First-principles data

CuCo8Hf3 (space group #160) by r2SCAN -> total magnetic moment per atom 0.82 μB/atom
TiAgLiF6 (space group #163) by r2SCAN -> total magnetic moment per atom 0.00 μB/atom
L-antimony(III) oxyfluoride (space group #62) by r2SCAN+rVV10 -> total magnetic moment per atom 0.00 μB/atom
Sn7Fe8La8Ca8AsO48 (space group #1) by r2SCAN+U (remark: the magnetic order is undecided) -> total magnetic moment per atom 0.01 μB/atom
NaBaIrH6 (space group F-43m) by r2SCAN -> total magnetic moment per atom 0.00 μB/atom
InIrBa3 (space group #14) by r2SCAN -> total magnetic moment per atom 0.00 μB/atom
Sr6LaCr(BO3)6 (space group R-3) by HSE06 (remark: the magnetic order is undecided) -> total magnetic moment per atom 0.09 μB/atom
PdPt2Te6 (space group P-31m) by r2SCAN+rVV10 -> total magnetic moment per atom 0.00 μB/atom
Ca4In6O13 (space group Iba2) by HSE06 -> total magnetic moment per atom 0.00 μB/atom
Zn2GeO4 (space group P4122) by r2SCAN -> total magnetic moment per atom 0.00 μB/atom
IrNiO4 (space group #65) by r2SCAN+U -> total magnetic moment per atom 0.00 μB/atom
Ni8Co3GeP8O32 (space group #1) by r2SCAN+U (remark: the magnetic order is undecided) -> total magnetic moment per atom 0.02 μB/atom
TmCuGa (space group Imm2) by r2SCAN (remark: 4f moments left out) -> total magnetic moment per atom 0.00 μB/atom
ScIrIn5 (space group P4/mmm) by r2SCAN -> total magnetic moment per atom 0.00 μB/atom
KC3O4N3 (space group #12) by r2SCAN+rVV10 -> total magnetic moment per atom 0.00 μB/atom
CrB-type GaSc by PBEsol -> total magnetic moment per atom 0.00 μB/atom
Ga2CuSr3 (space group #15) by r2SCAN -> total magnetic moment per atom 0.00 μB/atom
Ir5Fe (space group #65) by r2SCAN -> total magnetic moment per atom 0.00 μB/atom
BiPd6Zr (space group #123) by r2SCAN -> total magnetic moment per atom 0.00 μB/atom
YNiGa3 (space group Pnma) by r2SCAN -> total magnetic moment per atom 0.00 μB/atom
In2Bi5O12 (space group #12) by r2SCAN (remark: the magnetic order is undecided) -> total magnetic moment per atom 0.05 μB/atom
Ba6ScCr(BO3)6 (space group R-3) by HSE06 (remark: the magnetic order is undecided) -> total magnetic moment per atom 0.09 μB/atom
Ti8C2N3 (space group #12) by PBEsol -> total magnetic moment per atom 0.00 μB/atom
InAlN2 (space group I-42d) by r2SCAN+rVV10 -> total magnetic moment per atom 0.00 μB/atom
CuYAsO (space group #129) by HSE06 -> total magnetic moment per atom 0.00 μB/atom
Ca2Ni3 (space group Cmce) by r2SCAN -> total magnetic moment per atom 0.00 μB/atom
NdIrIn2 (space group Cmcm) by r2SCAN (remark: 4f moments left out) -> total magnetic moment per atom 0.00 μB/atom
Rh18Zn11B8 (space group P4/mbm) by r2SCAN -> total magnetic moment per atom 0.00 μB/atom
Ba8Br15 (space group #6) by r2SCAN+rVV10 -> total magnetic moment per atom 0.04 μB/atom
Bi7Ca12Ge12AsO48 (space group #148) by r2SCANh -> total magnetic moment per atom 0.00 μB/atom
Dy2BaTe4 (space group #62) by r2SCAN (remark: 4f moments left out) -> total magnetic moment per atom 0.00 μB/atom
Cs2Al2O5 (space group #8) by r2SCAN+rVV10 -> total magnetic moment per atom 0.00 μB/atom